DFT results

Sc₃P₂ (Pnma, #62) / HSE06 / DOS within ~0.4 eV of E_F 0.468 states/eV per atom
NbS (P-3m1, #164), Pb_Nb, substituted fraction x = 1/18 / GFN1-xTB (tight binding) (remark: doubtful: it relaxed to a cell whose proportions differ from the given one's by over 8%) / DOS within ~0.4 eV of E_F 1.546 states/eV per atom
Sc2Ti2BiSb (I4mm), neutral Sc-on-Bi antisite, 30-atom cell / AM05 / DOS within ~0.4 eV of E_F 1.172 states/eV per atom
TaNbVGe₂ (Pmc2₁, #26) / PBEsol / DOS within ~0.4 eV of E_F 0.683 states/eV per atom / mixing energy relative to TaNb₂Ge₂ and TaV₂Ge₂ in the P4/mbm structure 17.55 meV per atom
Pt2BiSe3 (R-3m), neutral Pt vacancy (6-fold site), 48-atom cell / r²SCAN+D3(BJ) / DOS within ~0.4 eV of E_F 0.348 states/eV per atom
AgZn₂MnS₄ (I-42m, #121), Ga_Zn, substituted fraction x = 1/8 / HSE12 / DOS within ~0.4 eV of E_F 0.187 states/eV per atom / spin polarization P close to the Fermi level 95.29 % / cell spin magnetic moment 17 μB / maximum spin magnetic moment on a single atom 4.378 μB
NiAu₃ (P4/mmm, #123) / HSE03 (remark: doubtful: the average over energy may be far from the value at the Fermi level itself, and can even change the other way) / DOS within ~0.4 eV of E_F 0.519 states/eV per atom
Mo₃N₂ (C2/c, #15), Moᵢ (q = 0), periodic cell with 30 atoms / optPBE-vdW / DOS within ~0.4 eV of E_F 0.533 states/eV per atom
Au6ZnGa (C2/m), neutral Au vacancy (next to 12 Au), 32-atom cell / PBEsol (remark: doubtful) / DOS within ~0.4 eV of E_F 0.271 states/eV per atom
Ba₂Ir₃O₉ (I23, #197), Fe_Ir, substituted fraction x = 1/6 / PBEsol / DOS within ~0.4 eV of E_F 0.582 states/eV per atom / spin polarization P close to the Fermi level -4.16 % / cell spin magnetic moment 2.47 μB / maximum spin magnetic moment on a single atom 1.948 μB
L12 ScIr3 (Pm-3m) / HSE06 / DOS within ~0.4 eV of E_F 0.724 states/eV per atom
MnAu₁₄Ge (Amm2, #38), Mn_Au (q = 0) (site 6 of 7), periodic cell with 32 atoms / PBEsol / DOS within ~0.4 eV of E_F 0.392 states/eV per atom / spin polarization P close to the Fermi level -14.79 % / cell spin magnetic moment 12.16 μB / maximum spin magnetic moment on a single atom 4.138 μB
CaInGe (P63/mmc), Ta substituting for Ca (next to 6 Ge), 6.25% Ta / r²SCAN+SOC / DOS within ~0.4 eV of E_F 0.275 states/eV per atom
Ti₆CoSb₂ (P-62m, #189) / WC / DOS within ~0.4 eV of E_F 1.040 states/eV per atom
ZrW₄O₁₂ (I4/mmm, #139), Nb_W, substituted fraction x = 1/8 / vdW-DF2 / DOS within ~0.4 eV of E_F 0.312 states/eV per atom
Ti₂Ir₂Co₂ZnGa (P-4m2, #115), Sc_Ti (site 2 of 2), substituted fraction x = 1/8 / PBEsol / DOS within ~0.4 eV of E_F 0.469 states/eV per atom / spin polarization P close to the Fermi level 30.47 % / cell spin magnetic moment 3.046 μB / maximum spin magnetic moment on a single atom 0.449 μB